We ran r2SCAN meta-GGA on K3NaH4 (space group Pm-3m) (remark: doubtful: the cell and its end members may not have kept one structure) and found that its ΔH_mix relative to NaH (Fm-3m) and KH (Fm-3m) is 37.50 meV atom⁻¹.